First-principles data

SrCaTi₂N₄ (strontium calcium titanium nitride) (P4mm, No. 99) by TASK → computed band gap 1.49 eV
Pb₃Zr₂HfO₉ (lead zirconium hafnium oxide) (P3m1, No. 156) by SevenNet-0+D3(BJ) (machine-learned potential) → C44 38.98 GPa, ν_VRH 0.322, longitudinal wave speed c_L in a polycrystal 4.811 km s⁻¹, polycrystalline shear wave velocity 2.463 km s⁻¹, Θ_D (elastic) 334.9 K
Nb-Cu-Al compound NbCuAl (P6₃/mmc, No. 194) by DFT (LDA) → formation energy from the elements -0.18 eV/atom
Cd3ZnS2Te2 (R3m) by PBEsol+D3(BJ) → formation energy from the elements -0.43 eV/atom
Nb5Cr (Cmmm) by hybrid DFT (HSE06) → softest optical mode frequency at q = 0 (negative if unstable) 120.8 1/cm
TlSnBr₃ (thallium tin bromide) (R-3, No. 148), on the lattice of TlSnCl3 by DFT (LDA) → softest optical mode frequency at q = 0 (negative if unstable) 35.37 1/cm
B11 TiAg (P4/nmm, No. 129), +1.6% uniaxial strain along [110] by MACE-MPA-0 (machine-learned potential) → ΔE vs. the undeformed cell 0.747 meV/atom, longitudinal stress in uniaxial tension (+) or compression (−) 0.882 GPa
Ba2Ga3Si (P6/mmm) by hybrid DFT (HSE06) → D(E) averaged from about 0.4 eV below to about 0.4 eV above E_F 0.363 states/eV per atom, highest Γ-point phonon frequency of the simulation cell 319.9 1/cm, energy of mixing ΔE_mix (reference states: BaSi₂ and BaGa₂, both in space group P-3m1) -44.45 meV/atom
AgCdGaTe₃ (silver cadmium gallium telluride) (P1, No. 1) by BLYP → volume per atom 36.1 Å^3/atom
Al₂SiTe (I-42d, No. 122) by DFT (r2SCAN) → softest optical mode frequency at q = 0 (negative if unstable) 81.09 1/cm
NaPdPS₄ (I4/mcm, No. 140) by optB88-vdW → computed band gap 0.97 eV
Ti₃Si₃Mo₂Ru₄ (I4/mmm, No. 139) by SevenNet-0 (machine-learned potential) → formation energy from the elements -0.75 eV/atom
CaMgTl₂I₆ (calcium magnesium thallium iodide) (Pm, No. 6) by vdW-DF3-opt1 → hole effective mass (harmonic mean over directions) 0.588 m0
V-Mo compound V₅Mo₃ (Pmm2, No. 25) by DFT (r2SCAN) → room-temperature resistivity 15.2 μΩ-cm
delafossite CuAlO₂ (R-3m, No. 166), +3% biaxial strain in the (10-10) plane, other dimensions held by DFT (LDA) → computed band gap 1.75 eV
Sc₂VC₂ (scandium vanadium carbide) (C2/c, No. 15) by r2SCAN+SOC → formation energy from the elements -0.71 eV/atom
Hf-Cr-In compound Hf₂CrIn (P4/mmm, No. 123), +0.8% uniaxial strain along [100] by hybrid DFT (HSE06) → softest optical mode frequency at q = 0 (negative if unstable) 77.50 1/cm
Zr₃CuPtNiAl₃ (P-6, No. 174) by MACE-MPA-0 (machine-learned potential) → C44 76.94 GPa, ν_VRH 0.332, longitudinal wave speed c_L in a polycrystal 5.158 km s⁻¹, polycrystalline shear wave velocity 2.587 km s⁻¹, Θ_D (elastic) 336.9 K
MgAg2SiSe4 (I-4) by HISS → softest optical mode frequency at q = 0 (negative if unstable) 31.08 1/cm
Ag₂Ga₂S₃Te (C2, No. 5), +3% biaxial strain in the (001) plane by DFT-PBEsol → volume per atom 23.5 Å^3/atom
MgO (magnesium oxide) (P6₃mc, No. 186) by HSE06+BSE → n at 589 nm including e–h interaction 1.792; vs experiment: MgO (Fm-3m): refractive index 1.74 (at 589 nm)
KGeO3 (P4mm) by hybrid DFT (HSE06) → D(E) averaged from about 0.2 eV below to about 0.2 eV above E_F 0.563 states/eV per atom
Pd-Au-Ag compound PdAuAg (I4mm, No. 107) by SOGGA11 → volume per atom 16.9 Å^3/atom
MgCuP (magnesium copper phosphide) (P6₃mc, No. 186) by hybrid DFT (HSE06) → computed lowest direct bandgap 1.245 eV, hole effective mass (harmonic mean over directions) 0.281 m0
AsSeCl (P3m1), at 2 GPa by rVV10 → volume per atom 23.4 Å^3/atom
LaAl4AgS8 (R3m) by MVS → hole effective mass (harmonic mean over directions) 0.899 m0
Ti-W-Ru compound Ti₂W₂Ru (I4/mmm, No. 139) by SCAN → D(E) averaged from about 0.2 eV below to about 0.2 eV above E_F 0.529 states/eV per atom
BaRhAsO₆ (P312, No. 149) by hybrid DFT (HSE06) → softest optical mode frequency at q = 0 (negative if unstable) 88.80 1/cm
Hf-Ta-Ir-Zn compound HfTaIr₄Zn₂ (P4/mmm, No. 123) by PET-OMat-S (machine-learned potential) → C44 107.3 GPa, ν_VRH 0.335, longitudinal wave speed c_L in a polycrystal 4.411 km s⁻¹, polycrystalline shear wave velocity 2.197 km s⁻¹, Θ_D (elastic) 294.5 K
chalcopyrite-type CuPN₂, +2.4% uniaxial strain along [001], other dimensions held by hybrid DFT (HSE06) → computed band gap 3.50 eV
CaAgZnSi₂ (calcium silver zinc silicide) (I-4m2, No. 119), +1.5% biaxial strain in the (001) plane by DFT (LDA) → D(E) averaged from about 0.2 eV below to about 0.2 eV above E_F 0.213 states/eV per atom, ΔE vs. the undeformed cell 3.771 meV/atom, mean biaxial stress (tension positive) 2.280 GPa
B₂Ga₂Al₃P₇ (R3m, No. 160) by optB88-vdW → m_e* 0.23 m0